DFT results

Ti2GaC MAX phase (relaxed using the r2SCAN functional) was studied in DFT-r2SCAN, where its (ρ₀λ)_a, constant mean free path equals 12.5 ×10⁻¹⁶ Ω m², its ρ₀λ product along c (constant mean free path approximation) equals 52.6 ×10⁻¹⁶ Ω m² and its ρλ product (constant mean free path, from the direction-averaged conductivity) equals 16.8 ×10⁻¹⁶ Ω m².
Within r²SCAN+rVV10, butanal adsorbed on β-Si3N4(0001) with 6.0 NH2 and 6.0 NH per nm² (0.67 intact molecules per nm²) (remark: not checked against measurements; at best metastable, as a reacted form is lower in r2SCAN+rVV10) is found to have a binding energy to the surface (negative if bound) of -0.52 eV.
An In atom (with a share of the trapped electrons; neighbours O at 2.18, 2.27, 2.35 and 2.41 Å; nearest metal Zn at 2.74 Å; 1.62 Å from the defect) at an O vacancy (charge 0; the missing O was bonded to 1 In and 3 Zn; nearest metals In at 1.6 Å, Zn at 1.8 Å, Zn at 2.2 Å, Zn at 2.6 Å and In at 3.2 Å) in a-InGaZnO4 was studied in r²SCAN ΔSCF (remark: not checked against measurements; a learned potential made the glass), where its In 3d XPS binding energy shift vs. the mean over In atoms in the defect-free film equals -0.40 eV.
Within r²SCAN+rVV10, (Zn, Zr)-codoped w-GaN with Zn on 16.7% and Zr on 16.7% of cation sites ((0001) film, 0% epitaxial strain, one Ga32Zn8Zr8N48 SQS supercell) (remark: not checked against measurements) is found to have a thickness-mode electromechanical coupling coefficient kt² of 8.2 %.
Within r²SCAN on HSE06 geometries, Os_i in Si (charge 0, spin 1, about Td symmetry, nucleus: Os with 10 Si at 2.45 to 2.72 Å, part of the defect and with the most spin) is found to have a Voronoi atomic spin population ρ of 0.745 electrons.
Within HSE06 on r²SCAN geometries, an O atom (bonded to 1 Ga and 3 Zn; 3.01 Å from the defect) at interstitial H (charge +1; as a hydroxyl; nearest metals Ga at 2.3 Å, Ga at 2.5 Å, Zn at 2.7 Å, Ga at 3.3 Å and In at 3.3 Å) in non-crystalline In–Ga–Zn oxide with [In]:[Ga]:[Zn] = 2:1:2 (remark: such values missed their lab check; a learned potential made the glass; includes a lasting rearrangement of the glass) is found to have a C_Q(¹⁷O) of 2.63 MHz.
The reaction Si-CH3 + HF → Si-F + CH4 of one molecule with one Si-CH3 bond in porous organosilica glass (SiCOH) with Me/Si = 2/3 (simulation cell: Si27C18O45H54) (at one 1.84 Å bond picked for a low transition state, with the attacked Si bonded to O at 1.62, O at 1.62, O at 1.63 and C at 1.84 Å, and the leaving C to H at 1.09, H at 1.09, H at 1.10 and Si at 1.84 Å at angles of 110°, 111° and 111° to the bond) was studied in r²SCAN+rVV10 (remark: this method missed its lab check on reaction energies; the glass is a bond-switching model), where its reaction energy ΔE (from the isolated molecule and bare glass, byproduct released as gas, negative if favorable) equals -1.61 eV.
Within ωB97M-V/SMD//B3LYP-D4, the intermediate in the aqueous cleavage of the Si-C bond of Si(CH2SiH3)(OH)2-CH2SiH3 (a cluster model of SiC or SiCO) by OH⁻ (3 further explicit waters, etchant at 1 mol/L, associative path; at this point: adduct) is found to have a Wiberg index of the scissile Si–C bond to the leaving group of 0.76, a central Si atomic charge (IAO) of 1.65 e and an IAO charge on the leaving C of -1.08 e.